r2SCAN+rVV10 run on I4/mcm TiSb2(101) on P21/c ZrO2(110), fit 2 (remark: this method failed a lab check: work of separation) finished: work of separation = 1.03 J/m²
r2SCAN run on Ta–a-HfSiO4 interface (remark: a learned potential made the glass; this method failed a lab check: effective work function on HfO₂) finished: effective work function = 4.10 eV
r2SCAN run on GeSi2O6 (C2) finished: volume = 12.9 Å³ per atom
r2SCAN+rVV10 with HSE06 band edges run on ZrO2(110) (Fm-3m) on top of MgSe2(110) (Pa-3) finished: valence offset (film less substrate) = -2.44 eV, conduction offset (film less substrate) = -0.115 eV
r2SCAN+rVV10 with HSE06 band edges run on CaF2(111) (Fm-3m) on top of WSe2(0001) (P6_3/mmc) finished: valence offset (film less substrate) = -4.45 eV, conduction offset (film less substrate) = 3.62 eV
r2SCAN run on indium tellurate (P4_2/mnm, tetragonal) finished: density = 6.77 g/cm³, energy above competing phases = 24 meV/atom, cohesive energy = 4.24 eV/atom
r2SCAN+rVV10 with HSE06 band edges run on Ir(111) (Fm-3m)/TiO2(101) (P4_2/mnm) stack (remark: this method failed a lab check: a barrier's change between two metals on one substrate) finished: electron barrier = 1.04 eV, hole barrier = 2.34 eV
r2SCAN+rVV10 run on 2L-HfSe2 (remark: this method failed a lab check: work of separation) finished: work of separation = 0.284 J/m²
revTPSS run on Cr4Mn3AlB16 (P3m1, trigonal) finished: magnetic moment = 0.00 μB per atom
r2SCAN run on YIr2Si2 (P4/nmm) finished: formation energy = -1.15 eV per atom
r2SCAN+rVV10 with HSE06 band edges run on F-43m GaP(110) on Cmcm InPO4(112), fit 2 finished: valence offset (film less substrate) = 2.67 eV, conduction offset (film less substrate) = 0.355 eV
r2SCAN run on Ca4Pd3Pt (P4/mmm, tetragonal) finished: bulk modulus = 65 GPa
r2SCAN+rVV10 run on GaAs(110) (F-43m)/Ba2MgWO6(110) (Fm-3m) interface finished: work of separation = 0.706 J/m², shortest distance across = 1.94 Å, interface dipole = 1.34 eV
r2SCAN with HSE06 band edges run on Au3Pt–a-HfO2 interface (remark: a learned potential made the glass; doubtful) finished: hole barrier = 2.89 eV
r2SCAN+rVV10 run on MoO3(100) (Pnma)/WO3(001) (P4/nmm) interface finished: work of separation = 0.320 J/m², shortest distance across = 2.71 Å, interface dipole = 0.123 eV
r2SCAN run on zinc(II) oxide finished: bulk modulus = 150 GPa; vs experimental value: bulk modulus 141.1 GPa (zincite, adiabatic)